Computed values

According to r2SCAN+rVV10, Sr2Ni2In5Sn in C2 (remark: doubtful) has a mixing energy relative to SrNiSn<sub>3</sub> and SrNiIn<sub>3</sub> in the I4mm structure of -12.37 meV atom⁻¹.